Calculations on a neutral missing Hf atom (4-fold site) in ZrHf3S5Te3 [Pm] (24-atom cell, from the pure elements) with LDA (remark: doubtful: it includes the strain energy of another functional's geometry) yield a formation energy of 5.3 eV.

With rVV10, we obtain for PtCs4O4 [I4/m] (remark: doubtful: it includes the strain energy of another functional's geometry) a formation energy of -1.3 eV per atom.

Calculations on the (010) surface of TiV6Mo5 [Cmmm] (19.4 Å film) with GGA-PBEsol yield a work function of 4.8 eV.

Calculations on Rh4MgGe6 [I-42m] with r²SCAN yield a volume of 17 Å³ per atom.